DFT results

## the reaction H2O* → OH* + H* on Mo(110) precovered with 10.7 F per nm², 1.12 nm² cell
harmonic transition-state theory on optB88-vdW//rev-vdW-DF2 results
remark: the same calculation in rev-vdW-DF2 missed its lab check on clean surfaces' barriers; the layer has a lower arrangement that the search missed; the barrier may be too high, as the path starts above the reactants' lowest state; any barrier to entering the layer is left out
base-10 logarithm of the reaction probability per incident gas molecule at 300 °C, if not blocked by the layer: -2.2

## reaction Ru(tmm)(CO)3* → Ru(CH2C(CH)CH2)(CO)3* + H* on Ru(0001) precovered with 10.1 H per nm², 1.59 nm² cell, tmm: trimethylenemethane
harmonic transition-state theory on r2SCAN+rVV10//rev-vdW-DF2 results
remark: the same calculation in rev-vdW-DF2 missed its lab check on clean surfaces' barriers; the search may have missed a lower arrangement of the layer; may be too fast, as any rise to the separated fragments isn't counted
base-10 logarithm of the reaction probability per incident gas molecule at 300 °C, if not blocked by the layer: 0.0